With rev-vdW-DF2, we obtain for *CCHCHC(CH)CHC + *O → *CCHCHC(C)CHC + *OH on Ru(0001) (remark: not checked against measurements) a reaction energy relative to isolated adsorbed species, without coadsorbate interactions of 0.50 eV.
Calculations on *Si$_{2}$H$_{6}$ + *I → *SiH$_{3}$SiH$_{2}$ + *HI on Cu(111) with r²SCAN+rVV10//rev-vdW-DF2 (remark: not checked against measurements; an adsorbate has partly split) yield a reaction energy relative to isolated adsorbed species, without coadsorbate interactions of 1.67 eV.
With rev-vdW-DF2, we obtain for the reaction CHOH* → CH* + OH* on Ir(111) precovered with 7.8 CH per nm² (1.03 nm² cell) (remark: not checked against measurements) a reaction energy relative to isolated adsorbed species, without coadsorbate interactions of 0.00 eV.
With r²SCAN+rVV10//rev-vdW-DF2, we obtain for *BH$_{3}$ + *F → *BH$_{2}$ + *HF on Mo(321) (remark: not checked against measurements) a reaction energy relative to isolated adsorbed species, without coadsorbate interactions of 1.63 eV.
Calculations on the reaction O-H* + ZrCl4 → O-ZrCl3* + HCl on amorphous HfO$_{2}$ with 6.7×10¹⁴ OH/cm² (1.19 nm² cell) with optB88-vdW//r²SCAN+rVV10 (remark: not checked against measurements; includes a surface proton's move; one patch of a glass that a learned potential made) yield a ΔE, separated reactants → adsorbed products of -1.69 eV, a reaction energy from the separated reactants to the separated products of -1.37 eV and a reaction energy for desorption of the gaseous product of 0.32 eV.
Calculations on the reaction Ti(CH3)* → Ti(CH2)* + H* on Al-terminated γ-TiAl(110) with rev-vdW-DF2 (remark: this method puts whole depositions too far uphill) yield a reaction energy relative to isolated adsorbed species, without coadsorbate interactions of -0.28 eV.
With RPBE//rev-vdW-DF2, we obtain for cyclo[C(CHCH)CHCHCHCH]* + O* → cyclo[C(CHC)CHCHCHCH]* + OH* on Rh(111) (remark: not checked against measurements) a reaction energy relative to isolated adsorbed species, without coadsorbate interactions of 0.32 eV.
With optB88-vdW//r²SCAN+rVV10, we obtain for the reaction HBpin → B(pin)* + H* (HBpin = pinacolborane) on pristine W(110) (1.13 nm² cell) (remark: not checked against measurements) a ΔE, separated reactants → adsorbed products of -1.98 eV.